| Crystal | System | Theory | Remark | Energy change per atom on dissolving from triplet O₂ gas into the most stable site [eV] |
|---|---|---|---|---|
| added oxygen atom in amorphous WSi₂ | one simulation cell, preferred (lowest-energy) site, with Si at 1.68 Å, Si at 1.71 Å and W at 2.29 Å, ZPE neglected | RPBE on rescaled r2SCAN geometries | not checked against measurements; the glass itself settled at a site, which makes this unsure; a learned potential made the glass | -2.07 |